Calculated properties

- GaSe2, sheet: vdW-DF2 CBM depth below vacuum 4.24 eV
- Y3LaBa3O9 (R3, rhombohedral): SevenNet-l3i5 (machine-learned potential) elastic stiffness c44 31.14 GPa, maximum zone-centre phonon frequency ω_max of the modelled cell 624.7 cm⁻¹, Hill-averaged Poisson ratio 0.316, speed of sound (longitudinal, polycrystalline) 5.307 km s⁻¹, shear sound speed (polycrystalline) 2.754 km s⁻¹, elastic Debye temperature θD 348.5 K
- Pd2Pt8Rh (C2/m, monoclinic): PBEsol formation energy per atom -0.02 eV/atom
- In2Cu2Pd2TiZr (P-4m2, tetragonal), substitutional Pb impurity at the In site (14-fold site), sublattice concentration 1/8: r2SCAN unit cell dimension a 4.517 Å, lattice parameter c 6.478 Å, average nearest-neighbor distance at the 14-coordinate dopant site 3.032 Å, per-atom volume change ΔV/V0 0.620 %